formula, space group, functional, bulk electronic density of states at E_F [states/(eV atom)]
Pt2Si, I4/mmm, PBEsol + non-self-consistent spin-orbit coupling on rescaled r²SCAN geometries, 0.263